DFT results

Crystal	Method	Reacting Ta-I bond length in reactant 1 [angstrom]	First-reactant Mayer bond order for the Ta–I bond that undergoes reaction	q_Hirshfeld(Ta) in the first reactant [e]	d(B–H) of the reacting bond in the second reactant [angstrom]	MBO(B–H) for the reacting bond in the second reactant	B Hirshfeld charge (reactant 2) [e]
gas-phase ligand-exchange reaction TaHI4 + BH3 → TaH2I3 + BH2I	ωB97X-D3(BJ)	2.59	1.26	0.34	1.20	0.98	0.18